- InGaZnO4 (space group R3m), (11-20) surface, 8.2 Å film: DFT (LDA) electron affinity 4.87 eV